Simulation summary

1. CeCu2Ge2 in I4/mmm, #139: r2SCAN closest Cu–Ge contact distance 2.45 Å, closest Ce–Ge contact distance 3.19 Å
2. Ta4FeRu3 in I4/mmm: r2SCAN tantalum 5d density of states at the Fermi energy per eV per tantalum atom 0.70, iron 3d density of states at the Fermi energy per eV per iron atom 0.27, ruthenium 4d density of states at the Fermi energy per eV per ruthenium atom 0.60